Computed values

| compound | space group | case | functional | remark | binding energy E_b of the defect pair (negative for attraction) [eV] |
|---|---|---|---|---|---|
| triclinic K6Pt3Ge2C16N18 | P1 | close pair | N12 | doubtful: it includes the strain energy of another functional's geometry | 0.022 |
| Yb9Si13Ge2 | R3 | far pair | HSEsol | doubtful: it includes the strain energy of another functional's geometry | -0.001 |
| SnPt7Al4 | Cm | middle pair | HISS | doubtful: it includes the strain energy of another functional's geometry | 0.479 |
| triclinic In2Ga5GeP2Sb6 | P1 | close pair | vdW-DF-C09 | doubtful: it includes the strain energy of another functional's geometry | -0.134 |
| monoclinic Ga2Al4P5Se | Cm | close pair | DFT (LDA) | doubtful: it includes the strain energy of another functional's geometry | 0.170 |
| Rh8Al7Sb | I4/mmm | close pair | DFT-PBEsol | doubtful | -0.356 |
| CdIn5Ga2As6Sb2 | Cm | middle pair | MACE-MPA-0 (machine-learned potential) | - | 0.027 |
| Fe3Nb3SO11 | P1 | middle pair | DFT (r2SCAN) | not the ground state; doubtful: it includes the strain energy of another functional's geometry | 0.096 |
| triclinic Hg6Zn3TeS5Se3 | P1 | close pair | PBEsol0 | doubtful: it includes the strain energy of another functional's geometry | -0.126 |
| monoclinic AgAu5Zn3Ga6 | C2/m | far pair | GAM | doubtful: it includes the strain energy of another functional's geometry | -0.003 |
| Ti11SbAl4C8 | P-6m2 | middle pair | PET-OMat-S (machine-learned potential) | - | 0.181 |
| tetragonal Cr15Sb | I4_1/amd | far pair | DFT (r2SCAN) | doubtful: the cell, or its vacuum, may be too small for this result | 0.379 |
| triclinic Hf2Nb16C15 | P1 | far pair | DFT-PBEsol | doubtful: the reference from which the result counts may be unsound | 0.124 |
| Sr9LaPd4In2 | C2/m | far pair | r2SCAN+SOC | doubtful: it includes the strain energy of another functional's geometry | 0.071 |
| monoclinic W4SiSe7 | Cm | far pair | r2SCAN+rVV10 | - | -0.033 |
| triclinic Mg8O2AsS5 | P1 | close pair | PET-OMat-S (machine-learned potential) | - | -1.170 |
| Y3CuSnSeS6 | P63 | far pair | DFT-PBEsol | - | -0.049 |
| Mo10B5C | P2 | close pair | DFT (r2SCAN) | doubtful: the cell, or its vacuum, may be too small for this result | -0.380 |
| monoclinic SrMo8C9 | Cc | middle pair | hybrid DFT (HSE06) | doubtful: it includes the strain energy of another functional's geometry | -0.665 |
| rhombohedral Ca2Ta25C27 | R-3m | far pair | hybrid DFT (HSE06) | doubtful: it includes the strain energy of another functional's geometry | -0.031 |
| rhombohedral CaSb7Te6 | R3m | far pair | DFT (r2SCAN) | - | 2.098 |
| triclinic Ru7SSi8 | P1 | far pair | DFT-PBEsol | - | -0.443 |
| triclinic Bi6As2SbS11 | P1 | close pair | PET-OMat-S+D3(BJ) (machine-learned potential) | doubtful: the cells may differ in a second way, such as a distortion that only some of them made, so their differences needn't come from the stated change | -1.548 |
| TiSn3SAsSe6 | Cm | far pair | PET-OMAD-S (machine-learned potential) | doubtful: it includes the strain energy of another functional's geometry | 0.034 |